DFT results

| compound | symmetry | case | functional | result |
|---|---|---|---|---|
| BiF3 | Cmcm | - | PET-OMat-S+D3(BJ) (machine-learned potential) | lowest optical phonon frequency at Γ (imaginary shown as negative) 44.63 cm⁻¹ |
| CoIn₂Sc₃ | P4/mmm | +1.2% isotropic strain within the (110) plane | DFT (r2SCAN) | lowest optical phonon frequency at Γ (imaginary shown as negative) 74.46 cm⁻¹ |
| KAlF2Cl2 | P4/mmm | - | DFT (r2SCAN) | lowest optical phonon frequency at Γ (imaginary shown as negative) 109.7 cm⁻¹ |
| Li₂LuSe₄Y | P2/m | keeping the Li₂LaYSe₄ lattice | DFT (PBEsol) | lowest optical phonon frequency at Γ (imaginary shown as negative) 56.21 cm⁻¹; ε_∞ (isotropic average) 6.838; static refractive index n(0) averaged over directions 2.615 |
| HfInNV | P3̄m1 | - | DFT (PBEsol) | lowest optical phonon frequency at Γ (imaginary shown as negative) 63.55 cm⁻¹; phonon resistivity ρ_ph perpendicular to c at T = 300 K 37.17 μΩ-cm; phonon-limited resistivity along the c axis at 300 K 125.5 μΩ-cm; λ 0.567; mean free path of electrons at 300 K 4.787 nm |
| Ca₃CdO₄ | Pmmm | -0.5% isotropic strain within the (001) plane | r2SCAN+D3(BJ)-ATM | lowest optical phonon frequency at Γ (imaginary shown as negative) 112.9 cm⁻¹; ε_∞ (isotropic average) 3.923; static refractive index n(0) averaged over directions 1.981 |
| InPt₅ | P6̄2m | +1.6% isotropic strain within the (0001) plane | hybrid DFT (HSE06) | lowest optical phonon frequency at Γ (imaginary shown as negative) 63.78 cm⁻¹ |
| As₃Ga₂In₂P | R3m | - | PET-OMAD-S (machine-learned potential) | lowest optical phonon frequency at Γ (imaginary shown as negative) 35.51 cm⁻¹ |
| Pb₄SSe₂Te | Cmmm | - | DFT (LDA) | lowest optical phonon frequency at Γ (imaginary shown as negative) 28.62 cm⁻¹ |
| AlGa₂Hf | I4/mmm | - | hybrid DFT (HSE06) | lowest optical phonon frequency at Γ (imaginary shown as negative) 94.13 cm⁻¹ |
| CsIn₂KO₂ | Cm | shear strain of +3.6% between the [001] and [010] directions | DFT (r2SCAN) | lowest optical phonon frequency at Γ (imaginary shown as negative) 54.14 cm⁻¹ |
| Si₄W₃ | I4/mmm | shear strain of +2.25% between the [110] and [001] directions | PET-OMat-S (machine-learned potential) | lowest optical phonon frequency at Γ (imaginary shown as negative) 116.0 cm⁻¹ |